Computed values

| Compound | Symmetry | System | Functional | Remark | Result |
|---|---|---|---|---|---|
| rhombohedral Rh6Nb7 | R-3m | (10-11) face, 4.4 Å film | SevenNet-0 (machine-learned potential) | - | surface energy per unit area 2.01 J/m² |
| tetragonal GaIn2Te3 | I4/mmm | (110) face, 6.1 Å film | DFT-r2SCAN | - | mean distance to the closest neighbouring atom 2.938 Å; film thickness measured between the outermost atomic centers 3.438 Å; separation of the closest pair of atoms 2.830 Å |
| FeSi2 | P4/mmm | Sb substituting for Si, 1 in 36 | optB88-vdW | - | DOS near EF (about ±0.4 eV) 0.463 states/eV per atom |
| MgCd2Y3Cu3 | Amm2 | - | DFT (LDA) | doubtful: it includes the strain energy of another functional's geometry | ΔE_mix vs. P-62m MgYCu and P-62m CdYCu -7.912 meV atom⁻¹ |
| monoclinic Zn2Ca3Si4 | C2/m | (001) face, 16.2 Å film | DFT-r2SCAN | - | surface energy per unit area 1.11 J/m² |
| triclinic TiZrSn2S4Se4 | P-1 | - | OFR2 | doubtful: it includes the strain energy of another functional's geometry | ΔE_mix vs. C2/m SnZrS2Se2 and C2/m SnTiS2Se2 4.067 meV atom⁻¹ |
| cubic RhIr6Ti | Fm-3m | - | PBEsol+DMFT | - | largest paramagnetic-state d-shell local moment at long times 0.096 μ_B; max. instantaneous d moment 1.570 μ_B |
| hexagonal AlNb4C2As | P-6m2 | - | DFT-PBEsol | - | volume per atom 14.2 Å3/atom |
| rhombohedral MnNiCa3O6 | R-3c | - | DFT-r2SCAN | not the ground state | photon energy at which the absorption coefficient reaches 10 μm⁻¹ 3.308 eV; spectral reflectance at 589 nm 17.50 %; refractive index n (λ = 589 nm) 2.438; extinction coefficient κ (λ = 589 nm) 0.004; refractive index n (λ = 193 nm) 2.010; extinction coefficient κ (λ = 193 nm) 0.870 |
| orthorhombic Ni2PtCo3Fe4 | Amm2 | - | HISS | - | DOS near EF (about ±0.2 eV) 0.270 states/eV per atom; spin polarization near the Fermi level -25.65 %; maximum site-projected spin moment 3.388 μ_B |
| WUO4F4 | - | free-standing 2D crystal | rVV10+SOC | - | work function Φ 8.24 eV |
| monoclinic W2S3Te | Cm | free-standing 2D crystal, 3 layers | r2SCAN+D3(BJ)-ATM+SOC | doubtful | work function Φ 5.79 eV |
| rhombohedral MoTa7 | R-3m | V(Ta)^{0} center (next to 14 Ta), 32-atom cell | DFT-PBEsol | - | DOS near EF (about ±0.4 eV) 1.124 states/eV per atom |
| orthorhombic VSe | Cmcm | Nb(V) center, 1 in 16 | DFT-PBEsol | doubtful | substitution energy 0.41 eV |
| monoclinic Al6CuPd5 | P2/m | - | DFT-HSE06 | - | DOS near EF (about ±0.4 eV) 0.216 states/eV per atom |
| hexagonal W3Ti2N5 | P-6m2 | V(W)^{0} center (site 1 of 2), 40-atom cell, from the pure elements | PET-OMat-S (machine-learned potential) | - | formation enthalpy 2.13 eV |
| Al6NAsSb4 | C2 | neutral Sb vacancy (site 4 of 4), 36-atom cell | DFT-PBEsol | - | DOS near EF (about ±0.4 eV) 0.159 states/eV per atom |
| Sr2TeBr2 | R-3m | sheet, 1 layer | DFT-r2SCAN | doubtful: it includes the strain energy of another functional's geometry | ΔEf -2.31 eV per atom |
| tetragonal NiPt4Co3 | I4/mmm | (100) face, 7.5 Å film | DFT-PBEsol | - | DOS near EF (about ±0.2 eV) 1.442 states/eV per atom; spin polarization near the Fermi level -59.05 %; maximum site-projected spin moment 2.057 μ_B |
| Ca2LaSe3 | P-3m1 | - | DFT-r2SCAN | - | DOS near EF (about ±0.4 eV) 0.291 states/eV per atom |
| triclinic Ga2Ag4Mg2OF13 | P1 | close pair | DFT-r2SCAN | doubtful: the reference from which the result counts may be unsound | defect pairing energy (negative when pairing is favourable) 0.310 eV |
| SnZnSeTe | P63mc | sheet, 2 layers | sX-LDA | - | calculated band gap 0.75 eV |
| tetragonal Ti5Zr2N7 | I4/mmm | W(Ti) center (site 3 of 3), 10% W | HISS | - | DOS near EF (about ±0.4 eV) 0.280 states/eV per atom |
| Ca3W2N6 | - | (101) film, about 8 Å thick (on the ordered crystal's own axes) | DFT-HSE06 | doubtful: this k-mesh is coarse for a metal | CBM depth below vacuum 3.03 eV |